{"formula": "surface-hydroxylated bixbyite-structured Y2O3(111) bearing 3.1 bridge-bonded OH per nm²", "case": "surface Y atom (bonded to 5 O, and to 2 C of the adsorbate; 1.6 Å below the adsorbate-free surface's top heavy atom) beside the adsorbed product of the step OH* + aniline → NHPh* + H2O, coverage = 0.52/nm2", "xc": "r²SCAN+rVV10", "remark": "the product may have lower forms", "shortest bond length Y-O [Å]": 2.24, "longest bond length Y-O [Å]": 2.29, "shortest bond length Y-C (to the adsorbate) [Å]": 2.84, "longest bond length Y-C (to the adsorbate) [Å]": 3.06}